{"formula": "RbPbBi", "sg": "P6_3mc", "xc": "SevenNet-0 (machine-learned potential)", "elastic constant C44 [GPa]": 4.90, "Poisson's ratio (Hill average)": 0.354, "longitudinal speed of sound in a polycrystal [km/s]": 1.554, "transverse speed of sound in a polycrystal [km/s]": 0.739, "elastic Debye temperature [K]": 69.39}
{"formula": "La2Sc2In2O", "sg": "I4/mmm", "xc": "SevenNet-l3i5 (machine-learned potential)", "elastic constant C44 [GPa]": 7.55, "Poisson's ratio (Hill average)": 0.387, "longitudinal speed of sound in a polycrystal [km/s]": 3.813, "transverse speed of sound in a polycrystal [km/s]": 1.636, "elastic Debye temperature [K]": 188.6}